First-principles data

Task: estimate the DFT (PBEsol) result for Cu2MnSiSe4 [I-42m].
Answer: lowest ω_opt(Γ) (< 0 if imaginary) 50.05 cm^-1

Task: estimate the r2SCAN meta-GGA result for MnAlH6 [R-3] (remark: doubtful: it relaxed to a cell whose proportions differ from the given one's by over 8%).
Answer: volume per atom 9.4 Å^3/atom

Q: What does r2SCAN meta-GGA give for GaBP2 [P-4m2] (-0.5% uniaxial strain along [001])?
A: The lowest ω_opt(Γ) (< 0 if imaginary) is 183.3 cm^-1, the mean phonon thermal conductivity κph at a temperature of 300 K is 82.31 W m⁻¹ K⁻¹, the basal-plane (⊥ c) lattice thermal conductivity at T = 300 K is 90.39 W m⁻¹ K⁻¹, the κph ∥ c at 300 K is 66.17 W m⁻¹ K⁻¹ and the mean κ_lat of the monoisotopic crystal at T = 300 K is 89.64 W m⁻¹ K⁻¹.

Task: estimate the DFT-LDA result for ZnGeO3 [Amm2].
Answer: volume per atom 13.8 Å^3/atom

Q: What does DFT (PBEsol) give for the V-Cu-Pd compound V2Cu5Pd [C222] (remark: not the ground state)?
A: The density of electronic states g(E) within roughly 0.4 eV on either side of the Fermi level is 0.965 states/eV per atom, the spin polarisation near the Fermi level is 31.74 %, the Voigt–Reuss–Hill shear modulus is 57.38 GPa, the VRH Young's modulus is 154.9 GPa, the frequency of the highest optical mode at Γ in the computed cell is 272.6 cm^-1 and the largest on-site spin moment is 1.176 μB.

Q: What does PBEsol on HSE06 bands with spin–orbit coupling give for CuPt-ordered InGaP2 (+3% biaxial strain in the (10-10) plane)?
A: The one-third of the trace of the electron mobility tensor at 300 K is 2690 cm²/(V s), the average electron mobility in the strained plane at 300 K is 2627 cm²/(V s), the 300 K electron mobility, perpendicular to the plane of strain is 2816 cm²/(V s), the direction-averaged hole drift mobility at 300 K is 277.1 cm²/(V s), the hole mobility at 300 K averaged over directions in the strained plane is 121.5 cm²/(V s) and the out-of-plane hole mobility at 300 K (normal to the strain plane) is 588.3 cm²/(V s).
Measurements on Ga0.5In0.5P (alloy, F-43m) find an electron mobility of 3000 cm²/(V s) (2e+15 carriers per cm³, 300 K, n-type, undoped) and a hole mobility of 40 cm²/(V s) (1e+18 carriers per cm³, 300 K, p-type, Zn-doped).

Task: estimate the DSH result for MgGe2O5 [Cmcm].
Answer: calculated minimum direct band gap 6.080 eV

Q: What does r2SCAN meta-GGA give for PtSeO4 [I-4] (remark: doubtful: two programs disagree under PBEsol)?
A: The mean bond length between the Se site and its 4 nearest neighbours is 1.685 angstrom.

Q: What does vdW-DF3-opt1 give for Sr3Sc2O6 [I4/mmm] (-1.2% biaxial strain in the (001) plane)?
A: The volume per atom is 14.6 Å^3/atom.

Task: estimate the SCAN result for beryllium zinc cadmium selenide (BeZn2CdSe4) [P-42m].
Answer: volume per atom 22.4 Å^3/atom

Task: estimate the HSE06 hybrid DFT result for GeSi2 [P-3m1] (-3% biaxial strain in the (0001) plane).
Answer: calculated minimum direct band gap 2.230 eV

Q: What does HSE06 hybrid DFT give for NaAgGa2Te4 [I-4]?
A: The calculated band-gap energy is 1.62 eV.

Q: What does rev-vdW-DF2 give for gamma-InSe [R3m] (-2.4% uniaxial strain along [11-20], other dimensions held)?
A: The calculated minimum direct band gap is 0.321 eV.
Measurements on unstrained InSe (rhombohedral, R3m) find a smallest direct gap of 1.35 eV.

Task: estimate the r2SCAN meta-GGA result for strontium zinc fluoride (SrZn2F6) [P-31m] (-1% uniaxial strain along [1-100]).
Answer: E(ε) − E(0) 0.263 meV/atom and stress along the uniaxial loading direction (positive for tension) -0.593 GPa

Task: estimate the DFT-LDA result for indium gallium antimonide (In5GaSb6) [P31m] (remark: doubtful: it includes the strain energy of another functional's geometry).
Answer: enthalpy of formation -0.07 eV/atom

Q: What does PBEsol+SOC give for Nb2IrCo3 [R-3m] (on the lattice of Zr2IrCo3)?
A: The density of electronic states g(E) within roughly 0.2 eV on either side of the Fermi level is 1.627 states/eV per atom, the largest on-site spin moment is 0.643 μB and the maximum magnitude of the site-projected orbital moment is 0.043 μB.

Task: estimate the HSE06 hybrid DFT result for AgCuIn2SeS3 [P1].
Answer: enthalpy of formation -0.59 eV/atom

Task: estimate the HSE06+D3(BJ) result for MoReS3Se [P3m1].
Answer: density of electronic states g(E) within roughly 0.2 eV on either side of the Fermi level 0.339 states/eV per atom

Q: What does r2SCAN meta-GGA give for Mg4Pt3AuGa2 [C2] (+3% biaxial strain in the (001) plane)?
A: The lowest ω_opt(Γ) (< 0 if imaginary) is 51.06 cm^-1.

Task: estimate the OFR2 result for TiZr2Zn3 [P4/mmm].
Answer: density of electronic states g(E) within roughly 0.4 eV on either side of the Fermi level 0.605 states/eV per atom

Q: What does DFT (PBEsol) give for CuTlTe2 [I-42d] (-0.5% biaxial strain in the (001) plane)?
A: The density of electronic states g(E) within roughly 0.2 eV on either side of the Fermi level is 0.122 states/eV per atom, the E(ε) − E(0) is 0.226 meV/atom and the mean in-plane normal stress in the tension-positive convention is -0.254 GPa.

Q: What does GLLB-SC give for SiC [Imm2] (at 15 GPa)?
A: The calculated band-gap energy is 0.97 eV.
In the lab, SiC (4H, P63mc) at ambient pressure shows a band gap of 3.2 eV (298 K).

Task: estimate the GAM result for hafnium tungsten carbide (Hf3WC4) [Pm-3m].
Answer: bulk modulus B 263 GPa

Task: estimate the DFT (PBEsol) result for gallium aluminum nitride (GaAlN2) [P-4m2] (at 2.5 GPa).
Answer: volume per atom 10.8 Å^3/atom

Task: estimate the rVV10 result for lithium yttrium chloride (LiYCl4) [C2/m].
Answer: Voigt–Reuss–Hill shear modulus 9.40 GPa, VRH Young's modulus 24.17 GPa and polycrystalline Poisson's ratio ν (Hill average) 0.285

Task: estimate the DFT (PBEsol) result for lithium cadmium gallium telluride (LiCdGaTe3) [Cm].
Answer: harmonic mean of the directional hole effective masses 0.289 m0, Voigt–Reuss–Hill shear modulus 12.39 GPa, VRH Young's modulus 32.86 GPa, polycrystalline Poisson's ratio ν (Hill average) 0.326 and vL (polycrystal) 3.056 km/s

Task: estimate the r²SCAN+D3(BJ) result for Sc2YAl2N5 [R3m].
Answer: calculated band-gap energy 0.54 eV

Q: What does Stillinger-Weber (force field) give for HgZn4Se3Te2 [Imm2] (remark: without LO-TO splitting)?
A: The highest optical phonon frequency at Γ is 321 cm^-1.

Task: estimate the HSEsol result for potassium lithium fluoride (KLiF2) [C2/m] (remark: doubtful: it includes the strain energy of another functional's geometry).
Answer: E_mix (ref. KF and LiF, both Fm-3m) 97.77 meV/atom

Q: What does HSE06 hybrid DFT give for alpha-yttrium fluorosulfide?
A: The calculated band-gap energy is 2.24 eV.

Q: What does DFT-LDA give for TiNbZr4Zn6 [I4/mmm]?
A: The calculated band-gap energy is 0.00 eV.

Q: What does DFT (PBEsol) give for CsIBr6 [R-3m]?
A: The harmonic mean of the directional hole effective masses is 1.454 m0, the Voigt–Reuss–Hill shear modulus is 4.38 GPa, the VRH Young's modulus is 11.46 GPa, the single-crystal elastic constant C11 is 13.89 GPa and the single-crystal elastic constant C12 is 6.27 GPa.